With HSE06 hybrid DFT, we obtain for Cl on C's site in 3C-SiC [F-43m] (net spin 0 μB at charge +3 and 1 μB at charge +2) (remark: from an extrapolated curve; such barriers missed their lab check, and real ones can be far lower) a classical barrier for electron capture at charge state +3 (configuration-coordinate diagram) of 0.92 eV.
With HSE06 hybrid DFT, we obtain for an aluminum atom occupying a gallium lattice site neighboring a gallium monovacancy in wurtzite gallium nitride (net spin 1 μB at charge -2 and 0 μB at charge -3) (remark: such barriers missed their lab check, and real ones can be far lower) a classical barrier for electron capture at charge state -2 (configuration-coordinate diagram) of 0.05 eV, a Marcus-theory energy barrier to electron capture, initial charge -2 of 0.07 eV and an activation barrier for capture of a hole at charge -3, Marcus model of 1.06 eV.
Calculations on a calcium atom occupying an aluminum lattice site neighboring a nitrogen monovacancy in wurtzite aluminum nitride [No. 186] (net spin 0 μB at charge +2 and 1 μB at charge +1) with DD-r2SCAN (remark: such barriers missed their lab check, and real ones can be far lower) yield a ΔE_b for hole capture, q = +1 (classical, from potential energy curves along the configuration coordinate) of 0.15 eV and an activation barrier for capture of a hole at charge +1, Marcus model of 0.10 eV.
Calculations on a nitrogen atom occupying an oxygen lattice site neighboring a zinc-on-gallium antisite in monoclinic IGZO (InGaZnO4) [No. 10] (with its cations ordered, on the O site with 2 Ga + 2 Zn neighbours at a mean 1.99 Å, net spin 2 μB at charge 0 and 1 μB at charge -1, in a metastable form at charge -1) with r2SCAN meta-GGA (remark: one charge is never the lowest (negative U); the pair isn't bound at some charges; such barriers missed their lab check, and real ones can be far lower) yield a classical barrier for electron capture at charge state 0 (configuration-coordinate diagram) of 0.12 eV, a Marcus-theory energy barrier to electron capture, initial charge 0 of 0.16 eV and an activation barrier for capture of a hole at charge -1, Marcus model of 0.00 eV.
Calculations on a nitrogen atom occupying an oxygen lattice site in bixbyite indium(III) oxide [No. 206] (net spin 0 μB at charge +1 and 1 μB at charge 0) with HSE06 hybrid DFT (remark: one charge is never the lowest (negative U); a lower electronic state was found; one vibration describes it poorly; such barriers missed their lab check, and real ones can be far lower) yield a classical barrier for electron capture at charge state +1 (configuration-coordinate diagram) of 0.64 eV.
With HISS, we obtain for a gold atom occupying a gallium lattice site in monoclinic gallium(III) oxide (on the Ga site with 6 O neighbours at a mean 2.00 Å, net spin 0 μB at charge +2 and 1 μB at charge +1) (remark: the host also self-traps holes; such barriers missed their lab check, and real ones can be far lower) a ΔE_b for hole capture, q = +1 (classical, from potential energy curves along the configuration coordinate) of 0.03 eV and an activation barrier for capture of a hole at charge +1, Marcus model of 0.03 eV.
Calculations on N on O's site next to a vacancy of O in monoclinic HfO2 [P21/c] (on the O site with 4 Hf neighbours at a mean 2.20 Å and the O site with 4 Hf neighbours at a mean 2.20 Å, net spin 0 μB at charge -1 and 1 μB at charge -2, in a metastable form at charge -2) with HSE06 hybrid DFT (remark: the pair isn't bound at some charges; such barriers missed their lab check, and real ones can be far lower) yield a classical barrier for electron capture at charge state -1 (configuration-coordinate diagram) of 0.15 eV.
Calculations on a tellurium atom occupying an oxygen lattice site in B4 zinc oxide (net spin 0 μB at charge +2 and 1 μB at charge +1) with HISS (remark: a lower electronic state was found; one vibration describes it poorly; the carrier changes its orbital on the way; such barriers missed their lab check, and real ones can be far lower) yield a classical barrier for electron capture at charge state +2 (configuration-coordinate diagram) of 0.00 eV, a Marcus-theory energy barrier to electron capture, initial charge +2 of 0.01 eV, a ΔE_b for hole capture, q = +1 (classical, from potential energy curves along the configuration coordinate) of 0.15 eV and an activation barrier for capture of a hole at charge +1, Marcus model of 0.05 eV.
With DD-r2SCAN, we obtain for an aluminum monovacancy in θ-aluminum oxide (on the Al site with 4 O neighbours at a mean 1.77 Å, net spin 3 μB at charge 0 and 2 μB at charge -1) (remark: the spin is unsure; from an extrapolated curve; such barriers missed their lab check, and real ones can be far lower) a ΔE_b for hole capture, q = -1 (classical, from potential energy curves along the configuration coordinate) of 0.14 eV.
Calculations on a carbon atom occupying an oxygen lattice site neighboring a potassium interstitial in α-quartz silica (net spin 2 μB at charge +1 and 1 μB at charge 0, in a metastable form at charge 0) with HISS (remark: such barriers missed their lab check, and real ones can be far lower) yield a classical barrier for electron capture at charge state +1 (configuration-coordinate diagram) of 1.92 eV and a Marcus-theory energy barrier to electron capture, initial charge +1 of 1.49 eV.
Calculations on an aluminum atom occupying a germanium lattice site in alpha-quartz germania (net spin 1 μB at charge 0 and 0 μB at charge -1) with DD-r2SCAN (remark: the carrier changes its orbital on the way; such barriers missed their lab check, and real ones can be far lower) yield a classical barrier for electron capture at charge state 0 (configuration-coordinate diagram) of 1.69 eV, a Marcus-theory energy barrier to electron capture, initial charge 0 of 2.23 eV and an activation barrier for capture of a hole at charge -1, Marcus model of 0.29 eV.
Calculations on an oxygen monovacancy in cubic scandia (net spin 1 μB at charge +1 and 0 μB at charge 0) with HSE06 hybrid DFT (remark: such barriers missed their lab check, and real ones can be far lower) yield a classical barrier for electron capture at charge state +1 (configuration-coordinate diagram) of 0.14 eV and a Marcus-theory energy barrier to electron capture, initial charge +1 of 0.11 eV.
With DD-r2SCAN, we obtain for Cu on La's site in hexagonal La2O3 [P-3m1] (net spin 0 μB at charge 0 and 1 μB at charge -1) (remark: it has rearranged away from the named sites; the host also self-traps holes; such barriers missed their lab check, and real ones can be far lower) a ΔE_b for hole capture, q = -1 (classical, from potential energy curves along the configuration coordinate) of 0.07 eV and an activation barrier for capture of a hole at charge -1, Marcus model of 0.06 eV.
With HSE06 hybrid DFT, we obtain for a zinc atom occupying an yttrium lattice site in cubic yttria (on the Y site with 6 O neighbours at a mean 2.28 Å, net spin 0 μB at charge -1 and 1 μB at charge -2) (remark: it has rearranged away from the named sites; one charge is never the lowest (negative U); one vibration describes it poorly; from an extrapolated curve; such barriers missed their lab check, and real ones can be far lower) a classical barrier for electron capture at charge state -1 (configuration-coordinate diagram) of 0.37 eV and a Marcus-theory energy barrier to electron capture, initial charge -1 of 0.36 eV.
Calculations on a ruthenium atom occupying a titanium lattice site in tetragonal STO (net spin 3 μB at charge +1 and 2 μB at charge 0) with HSE06 hybrid DFT (remark: the carrier changes its orbital on the way; depends on the cell's size; may include a distortion of the host itself; from an extrapolated curve; such barriers missed their lab check, and real ones can be far lower) yield a classical barrier for electron capture at charge state +1 (configuration-coordinate diagram) of 0.09 eV.
With HISS, we obtain for N on O's site in monoclinic ZrO2 [P21/c] (on the O site with 3 Zr neighbours at a mean 2.09 Å, net spin 1 μB at charge +2 and 0 μB at charge +1, in a metastable form at charge +2) (remark: one charge is never the lowest (negative U); the host also self-traps holes; such barriers missed their lab check, and real ones can be far lower) a ΔE_b for hole capture, q = +1 (classical, from potential energy curves along the configuration coordinate) of 0.12 eV and an activation barrier for capture of a hole at charge +1, Marcus model of 0.11 eV.
Calculations on an iron atom occupying a hafnium lattice site in HZO (HfZrO4) [No. 7] (net spin 5 μB at charge +1 and 6 μB at charge 0) with DD-r2SCAN (remark: the same atoms are lower as another defect; the spin is unsure; the host also self-traps holes; such barriers missed their lab check, and real ones can be far lower) yield a ΔE_b for hole capture, q = 0 (classical, from potential energy curves along the configuration coordinate) of 0.00 eV and an activation barrier for capture of a hole at charge 0, Marcus model of 0.01 eV.
Calculations on a substitutional gallium atom neighboring a nickel interstitial in silicon-I (net spin 1 μB at charge 0 and 0 μB at charge -1) with DD-r2SCAN (remark: such barriers missed their lab check, and real ones can be far lower) yield a classical barrier for electron capture at charge state 0 (configuration-coordinate diagram) of 1.06 eV, a Marcus-theory energy barrier to electron capture, initial charge 0 of 0.53 eV and an activation barrier for capture of a hole at charge -1, Marcus model of 0.60 eV.
With HSE06 hybrid DFT, we obtain for a scandium atom occupying a titanium lattice site in anatase (titanium dioxide) (net spin 0 μB at charge +1 and 1 μB at charge 0) (remark: the same atoms are lower as another defect; the spin is unsure; may be a broken-symmetry spin state; the carrier's state changes on the way, so the curve is extrapolated; from an extrapolated curve; such barriers missed their lab check, and real ones can be far lower) a classical barrier for electron capture at charge state +1 (configuration-coordinate diagram) of 0.41 eV and a Marcus-theory energy barrier to electron capture, initial charge +1 of 0.54 eV.
Calculations on the silicon–vacancy pair in germanium-I (net spin 2 μB at charge -2 and 1 μB at charge -3) with HSE06 hybrid DFT (remark: the spin is unsure; the pair isn't bound at some charges; depends on the cell's size; from an extrapolated curve; such barriers missed their lab check, and real ones can be far lower) yield a classical barrier for electron capture at charge state -2 (configuration-coordinate diagram) of 0.11 eV.
Calculations on a titanium interstitial in ZB gallium arsenide (net spin 2 μB at charge +2 and 3 μB at charge +1) with HISS (remark: such barriers missed their lab check, and real ones can be far lower) yield a classical barrier for electron capture at charge state +2 (configuration-coordinate diagram) of 1.47 eV, a Marcus-theory energy barrier to electron capture, initial charge +2 of 1.25 eV and an activation barrier for capture of a hole at charge +1, Marcus model of 0.94 eV.